Simulation summary

| compound | symmetry | method | atomic volume [Å^3/atom] |
|---|---|---|---|
| As3 Mo1 Nb1 | C2/m, no. 12 | r²SCAN | 18.5 |
| NiCu | C2/m | PBEsol | 10.8 |
| Cd3 S1 Te3 Zn1 | Amm2, no. 38 | BEEF-vdW | 32.7 |
| Ag1 Al5 Cu1 Pt1 | Cmcm, no. 63 | r²SCAN | 15.0 |
| ordered Ta₀.₅Nb₀.₅Pt₂ | Cmmm, no. 65 | r²SCAN | 16.2 |
| Sc2HfPd3Ge3 | Amm2 | PBEsol | 16.6 |
| La2SnI2 | P-3m1 | r2SCAN+D3(BJ) | 40.5 |
| Hf3 Ir5 | Pbam, no. 55 | r²SCAN | 16.4 |